RaCaSe2 in R-3m, #166
functional: SOGGA
Debye characteristic temperature from elastic data: 219.6 K

CsRbMg2Sb2 in P4mm, #99
functional: PBEsol
Debye characteristic temperature from elastic data: 178.2 K

In3GaAl2Sb6 in Pmm2, #25
functional: PET-OMAD-S (machine-learned potential)
Debye characteristic temperature from elastic data: 221.9 K

In5N2AsSb2 in Cm, #8
functional: PBEsol
Debye characteristic temperature from elastic data: 228.6 K

Cs2BaCa2Se4 in C2/m, #12
functional: PET-OMAD-S (machine-learned potential)
Debye characteristic temperature from elastic data: 141.3 K

K2LiF3 in C2/c, #15
functional: PET-MAD-S 1.6 (machine-learned potential)
Debye characteristic temperature from elastic data: 363.9 K

IrPd in P-6m2, #187
functional: HSE12
Debye characteristic temperature from elastic data: 234.5 K

SrSc2O4 in P21/m, #11
functional: r²SCAN
Debye characteristic temperature from elastic data: 530.3 K

MgK2ZnH4F2 in I4/mmm
functional: PET-MAD-S 1.6 (machine-learned potential)
Debye characteristic temperature from elastic data: 462.1 K

TiSiO4 in I-4m2, #119
functional: PET-OMAD-S (machine-learned potential)
Debye characteristic temperature from elastic data: 441.0 K

CaYSn2 in P4/mmm, #123
functional: PBEsol
Debye characteristic temperature from elastic data: 239.8 K

HfZrSiGeO8 in I-4m2, #119
functional: vdW-DF3-opt2
Debye characteristic temperature from elastic data: 584.7 K

BaCaPH in P63mc, #186
functional: PBEsol
Debye characteristic temperature from elastic data: 256.3 K

AgAl2AsSe2 in I-4m2, #119
functional: PBEsol
Debye characteristic temperature from elastic data: 257.7 K

CaHfNi2 in P4/mmm
functional: PBEsol
Debye characteristic temperature from elastic data: 292.4 K

CdSc2S4 in P-42m
functional: N12
Debye characteristic temperature from elastic data: 221.5 K

TaNiAl in P-6m2, #187
functional: PBEsol
Debye characteristic temperature from elastic data: 391.3 K

ordered GaP0.8As0.2 in Imm2, #44
functional: GFN1-xTB (tight binding)
Debye characteristic temperature from elastic data: 357.6 K

AuAlI4 in I-4, #82
functional: HSE06
Debye characteristic temperature from elastic data: 89.33 K

MoPd3 in Pmmn
functional: PBEsol
Debye characteristic temperature from elastic data: 376.5 K

LiCdPTe4 in I-4, #82
functional: optB88-vdW
Debye characteristic temperature from elastic data: 140.9 K

MgCdZn3S5 in R3m, #160
functional: r²SCAN
Debye characteristic temperature from elastic data: 316.1 K

CaFeOS in P21, #4
functional: PET-OMat-S+D3(BJ) (machine-learned potential)
Debye characteristic temperature from elastic data: 392.6 K

Li4ZnN2 in R-3m, #166
functional: PBEsol
Debye characteristic temperature from elastic data: 620.6 K